Simulation summary

Q: What does ωB97X-D3(BJ) give for gaseous Hf(SH)⁺ (singlet, cation of: (sulfanyl)hafnium)?
A: The zero-point energy correction is 0.212 eV.

Q: What does ωB97X-D3(BJ) give for gaseous SeMe(vinyl) (name: methyl(vinyl)selenium)?
A: The zero-point energy correction is 2.200 eV.

Q: What does ωB97X-D3(BJ) give for gaseous SiH2Cl⁻ (singlet, anion of: chlorosilyl radical)?
A: The zero-point energy correction is 0.416 eV.

Q: What does ωB97X-D3(BJ) give for gaseous Zr(MeCp)⁺ (triplet, cation of: (methylcyclopentadienyl)zirconium)?
A: The zero-point energy correction is 3.057 eV.

Q: What does ωB97X-D3(BJ) give for gaseous Al(SiMe3)Cl⁻ (singlet, anion of: chloro(trimethylsilyl)aluminium)?
A: The zero-point energy correction is 3.046 eV.

Q: What does ωB97X-D3(BJ) give for gaseous Zn(OH)(Me-amd) (name: (N,N'-dimethylacetamidinato)(hydroxo)zinc)?
A: The zero-point energy correction is 3.936 eV.

Q: What does ωB97X-D3(BJ) give for gaseous P(NCO)3⁺ (doublet, cation of: tris(isocyanato)phosphine)?
A: The zero-point energy correction is 1.195 eV.

Q: What does ωB97X-D3(BJ) give for gaseous SiF2(NHMe)⁻ (singlet, anion of: difluoro(methylamido)silicon)?
A: The zero-point energy correction is 1.600 eV.

Task: estimate the ωB97X-D3(BJ) result for gaseous GeMe3(OCH2CF3)⁻ (doublet, anion of: trimethyl(2,2,2-trifluoroethoxy)germane) (remark: the ion is at best metastable).
Answer: zero-point energy correction 4.185 eV

Task: estimate the ωB97X-D3(BJ) result for gaseous RhCl(PF3)⁻ (doublet, anion of: chloro(trifluorophosphine)rhodium).
Answer: zero-point energy correction 0.298 eV, ω_min (harmonic) 55 cm⁻¹ and highest normal-mode frequency (harmonic) 851 cm⁻¹

Task: estimate the ωB97X-D3(BJ) result for gaseous Ir(MeCp)(cod) (name: (1,5-cyclooctadiene)(methylcyclopentadienyl)iridium).
Answer: zero-point energy correction 8.119 eV

Q: What does ωB97X-D3(BJ) give for gaseous Mn(OH)(CO)3⁻ (doublet, anion of: tricarbonyl(hydroxo)manganese)?
A: The zero-point energy correction is 1.021 eV.

Q: What does ωB97X-D3(BJ) give for gaseous MoOS2⁻ (doublet, anion of: oxodisulfidomolybdenum)?
A: The zero-point energy correction is 0.158 eV.

Task: estimate the ωB97X-D3(BJ) result for gaseous Co(OH)⁻ (quartet, anion of: hydroxocobalt).
Answer: zero-point energy correction 0.308 eV

Q: What does ωB97X-D3(BJ) give for gaseous GaCl(PH3)⁻ (doublet, anion of: chloro(phosphine)gallium)?
A: The zero-point energy correction is 0.722 eV, the ω_min (harmonic) is 94 cm⁻¹ and the highest normal-mode frequency (harmonic) is 2462 cm⁻¹.

Q: What does ωB97X-D3(BJ) give for gaseous ReCl⁺ (sextet, cation of: rhenium monochloride)?
A: The zero-point energy correction is 0.029 eV and the harmonic vibrational frequency is 465 cm⁻¹.

Q: What does ωB97X-D3(BJ) give for gaseous Al(vinyl)Cl2⁺ (doublet, cation of: dichloro(vinyl)aluminium)?
A: The zero-point energy correction is 1.171 eV, the ω_min (harmonic) is 57 cm⁻¹ and the highest normal-mode frequency (harmonic) is 3186 cm⁻¹.

Q: What does ωB97X-D3(BJ) give for gaseous Si2H5Cl⁻ (doublet, anion of: chlorodisilane)?
A: The zero-point energy correction is 1.106 eV, the ω_min (harmonic) is 99 cm⁻¹ and the highest normal-mode frequency (harmonic) is 2146 cm⁻¹.

Task: estimate the ωB97X-D3(BJ) result for gaseous c-Si5H10⁻ (doublet, anion of: cyclopentasilane).
Answer: zero-point energy correction 2.271 eV

Task: estimate the ωB97X-D3(BJ) result for gaseous Ru(PhEt)(cod) (name: (1,5-cyclooctadiene)(ethylbenzene)ruthenium).
Answer: zero-point energy correction 9.394 eV

Task: estimate the ωB97X-D3(BJ) result for gaseous NH2⁺ (triplet, cation of: amino radical).
Answer: zero-point energy correction 0.460 eV

Q: What does ωB97X-D3(BJ) give for gaseous SiCpH2⁻ (singlet, rearranged, anion of: (cyclopentadienyl)dihydridosilicon)?
A: The zero-point energy correction is 2.651 eV.

Task: estimate the ωB97X-D3(BJ) result for gaseous BMe2(OtBu)⁺ (doublet, cation of: (tert-butoxy)dimethylborane).
Answer: zero-point energy correction 5.494 eV

Task: estimate the ωB97X-D3(BJ) result for gaseous C5F12 (name: perfluoropentane).
Answer: zero-point energy correction 1.838 eV